First-principles data

We ran r²SCAN on EuDy<sub>2</sub>S<sub>4</sub> (space group Pnma) and found that its electron effective mass m* is 0.65 m_0.